Simulation summary

[DFT-r2SCAN] Cr-segregated Ru(0001)/3C-SiC(111) coincidence interface, Si-terminated, areal solute density 1/0.76 nm⁻², commensurate 4:3 surface cells, θ = 30°, ε(SiC) = 1.4%, 1.4% (remark: not checked against measurements; an idealized interface, with no sites tried inside the SiC): solute free-surface segregation energy, Ru fracture surface vs bulk Ru substitutional site (negative if favourable) = -0.32 eV
[DFT-r2SCAN] tin segregated at the Ru(0001)∥N-terminated WC-type TaN(0001) coincidence interface, areal solute density 1/1.01 nm⁻², commensurate 16:13 surface cells, θ = 13.9°, ε(TaN) = 2.2%, 2.2% (remark: not checked against measurements; an idealized interface, with no sites tried inside the TaN; the fracture surfaces are metastable): solute free-surface segregation energy, Ru fracture surface vs bulk Ru substitutional site (negative if favourable) = -2.47 eV
[DFT-r2SCAN] Nb dopant at the coincident-lattice interphase boundary between Ru(0001) and body-centred cubic Ta(110), one impurity atom per 0.76 nm², near-coincidence match of 6:5 surface cells, in-plane rotation 19.5°, misfit accommodated by straining the tantalum 0.2% and -1.8% (remark: not checked against measurements; an idealized interface, with no sites tried inside the Ta; the conductor would break within itself first): energy change on moving the solute from a substitutional site in bulk ruthenium to the tantalum fracture surface (negative if bound) = 1.58 eV
[DFT-r2SCAN] Nb solute at the (11-23)[1-100] symmetrical tilt grain boundary in hcp Ru, one solute per 0.83 nm² of boundary area (remark: not checked against measurements; the host has moments that may be an artifact): ΔE_seg,FS from substitutional bulk Ru, minimum-energy site on either fracture surface, negative if bound = -0.66 eV
[DFT-r2SCAN] Ag at the Ru/TiN coincidence phase boundary, (0001) plane of Ru against the Ti-terminated (111) plane of TiN, areal solute density 1/1.01 nm⁻², commensurate 16:13 surface cells, θ = 13.9°, ε(TiN) = 0.3%, 0.3% (remark: not checked against measurements; an idealized interface, with no sites tried inside the TiN; the conductor would break within itself first): free-surface segregation energy of a substitutional solute in bulk ruthenium, segregated to the TiN fracture surface (negative if bound) = -2.18 eV
[DFT-r2SCAN] Ru(0001)/β-Si3N4(0001) CSL heterointerface containing Si, areal solute density 1/1.58 nm⁻², commensurate 25:3 surface cells, θ = 30°, ε(Si3N4) = 2.6%, 2.6% (remark: not checked against measurements; an idealized interface, with no sites tried inside the Si3N4; the fracture surfaces are metastable; includes a transfer of charge that parted faces wouldn't have): free-surface segregation energy of a substitutional solute in bulk ruthenium, segregated to the Si3N4 fracture surface (negative if bound) = 0.34 eV